stannite Cu2ZnSiTe4 (I-42m); DFT (r2SCAN); r2SCAN electron-phonon coupling constant λ at a doping of 0.1 holes per atom: 0.29; r2SCAN logarithmically averaged phonon energy ħω_log at a doping of 0.1 holes per atom: 10.1 meV; superconducting T_c from an anisotropic r2SCAN calculation at a hole concentration of 0.1 per atom: 0.0 K; r2SCAN superconducting transition temperature at a doping of 0.1 holes per atom: 0.0 K